Simulation summary

amorphous SiO2 with 4.1 Si-CH3 per nm², recoil ejection of CH3 from the surface, CH<sub>3</sub> launched as a whole with 4.993 eV along the outward normal, its C having 1 bond to surface Si and lying 0.82 Å below the outermost atom, 1.45 nm² surface cell, T = 0 K, single trajectory by r2SCAN molecular dynamics (remark: a learned potential made the glass) -> mag. moment on the CH<sub>3</sub> (atomic spheres, 6.85 fs) 0.00 μ_B, mag. moment on the CH<sub>3</sub> (atomic spheres, 14.71 fs) 0.00 μ_B, mag. moment on the CH<sub>3</sub> (atomic spheres, 26.71 fs) 0.30 μ_B, mag. moment on the CH<sub>3</sub> (atomic spheres, 43.21 fs) 0.40 μ_B